Computed values

CsCl-type LiHg in Pm-3m, No. 221, (110)-oriented surface, 6.9 Å film; WC (remark: doubtful); WF: 3.8 eV